Computed values

At the r²SCAN+rVV10 level, substitutional As on the Te site (As_{Te}) in zinc-blende CdTe (remark: this charge state isn't settled) shows a distance between As and its nearest neighbor Cd in the 0 charge state of 2.58 Å and a magnitude of the As displacement from its lattice site for defect charge 0 of 0.10 Å.